compound & space group & functional & remark & mixing enthalpy with respect to R$\bar{3}$ MgPSe$_{3}$ and R$\bar{3}$ MgAsSe$_{3}$ [meV/atom] \\
\hline
rhombohedral As1 Mg2 P1 Se6 & R3, No. 146 & DFT (LDA) & doubtful: it includes the strain energy of another functional's geometry & 2.764 \\